{"compound": "Sc2CoCu", "space_group": "P4/mmm", "method": "DFT-r2SCAN", "real part of the dielectric function at 633 nm": -0.03, "imaginary part of the dielectric function at 633 nm": 13}
{"compound": "BaAgGaGe2", "space_group": "I-4m2", "method": "DFT-r2SCAN", "450 nm reflectance [%]": 52, "550 nm reflectance [%]": 54, "633 nm reflectance [%]": 50, "650 nm reflectance [%]": 49}
{"compound": "Y2HfGe2", "space_group": "#127", "method": "DFT-r2SCAN", "Fermi-level DOS including spin-orbit effects [per eV per atom]": 0.62}
{"compound": "ScHfRh2", "space_group": "#225", "method": "DFT-r2SCAN", "first-neighbor distance r(Hf–Rh) [angstrom]": 2.80, "first-neighbor distance r(Sc–Rh) [angstrom]": 2.80}